Computed values

crystal & symmetry & theory & result \\
\hline
Cs2U2O7 & C2/m & r2SCAN meta-GGA & mean Cs on-site force constant 35 N/m; mean U on-site force constant 681 N/m; mean O on-site force constant 170 N/m \\
LaTa(PO4)2(SO4) & Cc & r2SCAN meta-GGA & mean La on-site force constant 234 N/m; mean Ta on-site force constant 572 N/m; mean P on-site force constant 1005 N/m; mean S on-site force constant 1248 N/m; mean O on-site force constant 358 N/m \\
Sc5Ti3N8 & R-3m & r2SCAN meta-GGA & mean Sc on-site force constant 254 N/m; mean Ti on-site force constant 197 N/m; mean N on-site force constant 215 N/m \\
antiperovskite Ti3InN & - & r2SCAN meta-GGA & mean Ti on-site force constant 162 N/m; mean In on-site force constant 141 N/m; mean N on-site force constant 217 N/m \\
Rb2NaVF6 & R-3m & r²SCAN+U & mean Rb on-site force constant 42 N/m; mean Na on-site force constant 66 N/m; mean V on-site force constant 417 N/m; mean F on-site force constant 93 N/m \\
Ag2SnGeS4 & Pmn21 & r2SCAN meta-GGA & mean Ag on-site force constant 39 N/m; mean Sn on-site force constant 76 N/m; mean Ge on-site force constant 239 N/m; mean S on-site force constant 118 N/m \\
BaZnTe2O7 & Ama2 & r2SCAN meta-GGA & mean Ba on-site force constant 84 N/m; mean Zn on-site force constant 154 N/m; mean Te on-site force constant 577 N/m; mean O on-site force constant 213 N/m \\
FrZnI3 & Cmc21 & r²SCAN+rVV10 & mean Fr on-site force constant 17 N/m; mean Zn on-site force constant 89 N/m; mean I on-site force constant 54 N/m \\
K2Zn2Be2Si3O11 & Imma & r2SCAN meta-GGA & mean K on-site force constant 44 N/m; mean Zn on-site force constant 185 N/m; mean Be on-site force constant 251 N/m; mean Si on-site force constant 766 N/m; mean O on-site force constant 327 N/m \\
KBa3NbO6 & R-3c & r2SCAN meta-GGA & mean K on-site force constant 83 N/m; mean Ba on-site force constant 99 N/m; mean Nb on-site force constant 407 N/m; mean O on-site force constant 130 N/m \\
LaCoB3O7 & Cmme & r²SCAN+U & mean La on-site force constant 166 N/m; mean Co on-site force constant 233 N/m; mean B on-site force constant 477 N/m; mean O on-site force constant 348 N/m \\
CaGe2O5 & Pbam & r2SCAN meta-GGA & mean Ca on-site force constant 156 N/m; mean Ge on-site force constant 450 N/m; mean O on-site force constant 258 N/m \\